Simulation summary

Q: What does DFT (r2SCAN) give for CdZn2O3 (P3m1) (on the lattice of MgZn2O3)?
A: The mean distance to the nearest neighbour is 1.931 Å and the mean distance from the Cd site to its 4 nearest neighbours is 2.100 Å.

Task: estimate the DFT (r2SCAN) result for TiAu2 (P6/mmm).
Answer: theoretical band gap 0.0 eV